Calculations on a regular Ge-Ge bond plus H near the GeO2-on-Ge(001) interface (1.1 Å from interface 1 on the Ge side) with DFT (r2SCAN) (remark: one site in one model; the passivant doesn't stay bonded at the defect; the defect moves or rebonds away from this site; includes a wider rearrangement of the stack; not checked against measurements) yield a hydrogen binding energy relative to its interstitial position 6.3 Å into the germanium (Fermi energy at the centre of the Ge band gap, positive if favourable) of 1.50 eV and an energy released on capture of an interstitial H atom from 6.3 Å inside the Ge (EC − EF = 0 in Ge) of 1.56 eV.